Computed values

Ta impurity at the Σ9 (114)[11̄0] symmetric tilt grain boundary in body-centered cubic Mo, substituting on the most open Mo site, one solute atom per 0.84 nm²
functional: DFT-r2SCAN
remark: this method missed its lab check
segregation energy relative to a substitutional site in bulk Mo (negative = favorable segregation): -0.40 eV